DFT results

W by r²SCAN → mean Bader basin volume (W) 15.9 Å³
KCs<sub>3</sub>Te<sub>2</sub>O<sub>8</sub> (space group P-3m1) by r²SCAN → mean Bader basin volume (Cs) 36.2 Å³, mean Bader basin volume (K) 19.3 Å³, mean Bader basin volume (Te) 13.1 Å³, mean Bader basin volume (O) 19.9 Å³
PtRhTiSc (space group F-43m) by r²SCAN → mean Bader basin volume (Sc) 9.6 Å³, mean Bader basin volume (Ti) 10.1 Å³, mean Bader basin volume (Rh) 21.1 Å³, mean Bader basin volume (Pt) 24.0 Å³
Cs3BiSc2Te6 (space group C2/m) by r2SCAN+rVV10 → mean Bader basin volume (Cs) 39.3 Å³, mean Bader basin volume (Bi) 26.4 Å³, mean Bader basin volume (Sc) 12.3 Å³, mean Bader basin volume (Te) 46.2 Å³